Experimentally, Al0.5In0.5P (alloy, F-43m) has a smallest direct gap of 2.61 eV (film, 6e+17 carriers per cm³, p-type cladding layer in laser structure, photoreflectance).
Task: estimate the r2SCAN result for InAlP2 (R3m) (+1% biaxial strain in the (11-20) plane).
Answer: calculated VBM–CBM gap 1.51 eV

Task: estimate the HSE06 result for Li2BaMg2Ga2 (R-3m) (cell parameters taken from Li2BaMg2Si2).
Answer: calculated VBM–CBM gap 0.00 eV

Q: What does rVV10 give for As4Se5 (P2_1/m) (at a pressure of 3 GPa)?
A: The calculated VBM–CBM gap is 0.54 eV.

In experiments on Pt3In (Cu3Au type, Pm-3m), the band gap is 0 eV (a metal, no gap).
Task: estimate the rev-vdW-DF2 result for Pt3In (Cmmm).
Answer: calculated VBM–CBM gap 0.00 eV

Task: estimate the PBEsol+DMFT result for TaMoAu (Cmmm).
Answer: calculated VBM–CBM gap 0.00 eV

Task: estimate the HSE12s result for Sr2AlO3H (I4mm) (at 3 GPa).
Answer: calculated VBM–CBM gap 5.53 eV

Q: What does GLLB-SC give for ordered Mg0.25Cd0.75Se0.5Te0.5 (Amm2)?
A: The calculated VBM–CBM gap is 1.70 eV.

Task: estimate the LDA result for ZrPt4Sn (F-43m) (cell parameters taken from ZrNi4Sn).
Answer: calculated VBM–CBM gap 0.00 eV